DFT results

At the r²SCAN level, the (101) surface of Zr2Cr4Si5 (space group Ibam) (ending in Si over Zr and Si) shows an isotropic surface stress f (tensile positive) of 0.8 N/m.